Compound, System, Method, "Mo 3d5/2 core-level binding energy (CLBE, Fermi-level reference, aligned to one measured peak) [eV]", Binding energy offset of the molybdenum 3d5/2 photoemission peak from the substrate's own peak [eV], Initial-state contribution to the Mo 3d5/2 core-level shift relative to the substrate peak [eV], Final-state component of the Mo 3d5/2 CLS (referenced to the substrate line) [eV]
adsorbate-free Mo(110), "surface Mo atom (bonded to 10 Mo, and to N of the adsorbate; 0.1 Å above the adsorbate-free surface's top heavy atom; one of 2 alike) beside intact adsorbed NH2, coverage 0.89 per nm²", r²SCAN ΔSCF on r²SCAN+rVV10 geometries, 227.83, -0.07, 0.05, -0.12